Computed values

## tetragonal Zn2SiO4 (zinc silicate) in I4/mmm
r²SCAN results
remark: doubtful
orientationally averaged effective hole mass (harmonic average): 1.595 m_e

## tetragonal Rb2CdSnTe4 in I-42m
AK13 results
orientationally averaged effective hole mass (harmonic average): 1.094 m_e

## triclinic C6H12N2O8 in P-1
r²SCAN+D3(BJ)-ATM results
remark: doubtful
orientationally averaged effective hole mass (harmonic average): 3.064 m_e

## beta-CuCNS in R3m, +1.6% uniaxial strain along [11-20], other dimensions held
WC results
orientationally averaged effective hole mass (harmonic average): 0.781 m_e